MgCd4S3Te2 (space group I-4m2), (100) surface, 8.6 Å film; AM05 (remark: doubtful: it includes the strain energy of another functional's geometry); specific surface energy 0.31 J/m²
Rb2PdCl3I (space group Amm2), (110) surface, 4.1 Å film; WC (remark: doubtful: it includes the strain energy of another functional's geometry); specific surface energy 0.11 J/m²
Ta2CN (space group Cmc21), (110) surface, 4.1 Å film; r²SCAN; specific surface energy 2.81 J/m²
Zr₄Sn₂CN (space group P3̄m1, no. 164), (112̄0)-oriented surface, film thickness 8.3 Å; HSE (remark: doubtful: it includes the strain energy of another functional's geometry); specific surface energy 1.78 J/m²
imiterite (Ag₂HgS₂), (010)-oriented surface, film thickness 11.8 Å; r2SCAN+SOC (remark: doubtful: it includes the strain energy of another functional's geometry); specific surface energy 0.50 J/m²
RbHgBiBr₆ (space group P312, no. 149), (112̄0)-oriented surface, film thickness 3.7 Å; MACE-MPA-0+D3(BJ) (machine-learned potential); specific surface energy 0.19 J/m²
ZrNbSb (space group Pnma), (100) surface, 3.7 Å film; optB88-vdW (remark: doubtful: it includes the strain energy of another functional's geometry); specific surface energy 1.85 J/m²
Sr₃NBi (space group P6₃/mmc, no. 194), (112̄0)-oriented surface, film thickness 14.5 Å; PBEsol+D3(BJ) (remark: doubtful: it includes the strain energy of another functional's geometry); specific surface energy 1.03 J/m²
Mg5ZnO6 (space group P-4m2), (110) surface, 11.9 Å film; r²SCAN; specific surface energy 1.12 J/m²
Sc₃ZnGa₃Ge₂ (space group P6̄2m, no. 189), (101̄0)-oriented surface, film thickness 11.8 Å; GGA-PBEsol; specific surface energy 1.14 J/m²
Mg₄IrRh₃ (space group R3̄m, no. 166), (101̄0)-oriented surface, film thickness 6.3 Å; BEEF-vdW (remark: doubtful: it includes the strain energy of another functional's geometry); specific surface energy 1.82 J/m²
HfTi₃Pd₂ (space group P4mm, no. 99), (110)-oriented surface, film thickness 8.8 Å; GGA-PBEsol; specific surface energy 2.12 J/m²
PdCo₃SiGe₃ (space group Cm, no. 8), (010)-oriented surface, film thickness 7.1 Å; HSE12s (remark: doubtful: it includes the strain energy of another functional's geometry); specific surface energy 1.54 J/m²
Y₅GeTe₄ (space group I4/m, no. 87), (001)-oriented surface, film thickness 9.0 Å; GGA-PBEsol; specific surface energy 0.53 J/m²
FePt₂ (space group I4/mmm, no. 139), (001)-oriented surface, film thickness 11.3 Å; HSEsol (remark: doubtful: it includes the strain energy of another functional's geometry); specific surface energy 1.73 J/m²
HfPt₇ (space group I4/mmm, no. 139), (100)-oriented surface, film thickness 5.9 Å; r²SCAN; specific surface energy 2.22 J/m²